Computed values

Ge (Fd-3m) with Sb on 1.56% of the Ge sites (6.8×10²⁰ cm⁻³), periodic array of neutral dopants, at the undoped r2SCAN lattice, no spin-orbit coupling, conduction band edge taken at L by TASK on r2SCAN geometries (remark: the same calculation in HSE06 missed its lab check; the sampled k-points may miss some valleys) → Fermi level position with respect to the valence band edge (EF − Ev) 1.194 eV, increase in the optical gap ΔEg,opt 0.532 eV, optical effective mass of electrons m*_opt 0.166 m_e, intraband plasma frequency 2.38 eV
β-Ga2O3 (C2/m) with Br on 5.56% of the O sites (3.2×10²¹ cm⁻³), periodic array of neutral dopants, site beside 3 Ga (1 of them tetrahedral), at the undoped r2SCAN lattice, no spin-orbit coupling by TASK on r2SCAN geometries (remark: the same calculation in HSE06 missed its lab check; forms that distort the whole host were lower) → Fermi level position with respect to the valence band edge (EF − Ev) 5.276 eV, increase in the optical gap ΔEg,opt 1.224 eV
ZnO (P63mc) with B on 2.78% of the Zn sites (1.2×10²¹ cm⁻³), periodic array of neutral dopants, at the undoped r2SCAN lattice, no spin-orbit coupling by r2SCAN (remark: the same calculation in HSE06 missed its lab check) → Fermi level position with respect to the valence band edge (EF − Ev) 2.377 eV, increase in the optical gap ΔEg,opt 1.282 eV, optical effective mass of electrons m*_opt 0.480 m_e, intraband plasma frequency 1.84 eV
β-Ga2O3:H (C2/m, [H] = 9.5×10²⁰ cm⁻³, on 1.67% of O sites), dopants: neutral and periodic, site neighbors: 3 Ga (1 tetrahedral), lattice: undoped r2SCAN, site symmetry: m, SOC: off by LAK on r2SCAN geometries (remark: the same calculation in HSE06 missed its lab check; another form is close in energy, and other methods may prefer it; the Fermi level is uncertain) → Fermi level position with respect to the valence band edge (EF − Ev) 4.213 eV, increase in the optical gap ΔEg,opt 0.971 eV